Calculations on Mn₃Cu₃Ga₂ (P6̄m2) with DFT (r2SCAN) yield a volumetric mass density of 7.66 g/cm3, a signed distance to the hull of all other phases (positive above) of 99 meV atom⁻¹, an E_coh of 3.47 eV/atom and an electronic DOS g(E_F) of 0.46 per eV per atom.
With DFT (r2SCAN), we obtain for BaTbAgTe₃ (Cmcm) (remark: 4f levels left out) a calculated electronic band gap of 1.1 eV.
Calculations on NaAlF4 (Cmcm) with AFQMC on the volume (against r2SCAN+rVV10) yield an AFQMC volume correction of 2.4 %.
Calculations on MnCr(BO3)2 (P-1) with DFT-PBE yield a cell volume per atom of 9 Å³ per atom.
With r2SCAN+rVV10, we obtain for strontium selenite (P2₁/m) a calculated electronic band gap of 4.2 eV.
Calculations on Ni₂Se₃ (Cmc2₁) with DFT (r2SCAN) (remark: the magnetic order is undecided) yield a maximum magnetic moment on an individual atom of 0.25 μ_B, a magnetization of 0.00 T, a magnitude of the spin polarization at the Fermi level of 0.0 % and an energy of the lowest non-ferromagnetic order relative to the ferromagnetic state of -1 meV per magnetic atom.
With DFT (r2SCAN), we obtain for CrCuAlSi (P4/nmm) a cell volume per atom of 12 Å³ per atom.
With DFT (r2SCAN), we obtain for RbPuO₃ (I4/mcm) an elastic shear modulus of 60 GPa and a tensile modulus of 146 GPa.